DFT-r2SCAN run on PrIrGe in P4/nmm (remark: 4f moments left out) finished: magnetic moment per atom = 0.00 μB per atom
DFT-HSE06 run on silver sulfide in P212121 finished: magnetic moment per atom = 0.00 μB per atom
r²SCAN+rVV10 run on Rh3SbTe2 in P63/mmc finished: magnetic moment per atom = 0.00 μB per atom
r²SCAN+rVV10 run on K4O(SO4) in P21/m finished: magnetic moment per atom = 0.00 μB per atom
DFT-r2SCAN run on Rb2BeZnP2 in Pmma finished: magnetic moment per atom = 0.00 μB per atom
vdW-DF-cx run on LuTe2 in P-3m1 finished: magnetic moment per atom = 0.00 μB per atom
DFT-r2SCAN run on CdIr2Se4 in Fd-3m finished: magnetic moment per atom = 0.00 μB per atom
DFT-r2SCAN run on Mn4CoBi4 in C2/m finished: magnetic moment per atom = 1.80 μB per atom